DFT results

According to LAK on r2SCAN geometries, an O atom (neighbours Ga at 1.91 Å (which has 4 O), Zn at 2.02 Å (4 O), In at 2.18 Å (4 O), In at 2.21 Å (5 O); 3.13 Å from the defect) at an O vacancy with one H 3.1 Å away (charge 0; as H on metal; the missing O was bonded to 1 In, 1 Ga and 1 Zn; the metals nearest to the vacant site are In at 1.7 Å, Zn at 2.2 Å, Zn at 3.2 Å, In at 3.4 Å and Ga at 3.4 Å) in amorphous InGaZnO4 of low density (4.75 g/cm³) (remark: a learned potential made the glass; this form is never the stable one in HSE06) has a net s spin on the atom (in its PAW sphere) of 0.007 electrons and a net p spin on the atom (in its PAW sphere) of 0.059 electrons.